{"compound": "Ba2Se3S", "space_group": "P1", "system": "neutral selenium-site vacancy (site 3 of 3), 36 atoms per supercell, pure elements as reference", "method": "r2SCAN", "energy of formation [eV]": 0.9}
{"compound": "Al2B4N5As", "space_group": "Cm", "system": "neutral N vacancy (site 1 of 5), 24-atom cell, from the pure elements", "method": "HSE06", "remark": "doubtful: it includes the strain energy of another functional's geometry", "energy of formation [eV]": 4.1}
{"compound": "Hg4ZnS5 (100) surface", "space_group": "I-4m2", "system": "6.1-Å-thick slab", "method": "SOGGA", "theoretical minimum direct band gap [eV]": 0.962}
{"compound": "ZrTi2TaN", "space_group": "P4/mmm", "method": "r2SCAN", "remark": "doubtful: the cell and its end members may not have kept one structure", "ΔH_mix relative to Ti3TaN (Pm-3m) and Zr3TaN (Pm-3m) [meV atom⁻¹]": 17.41}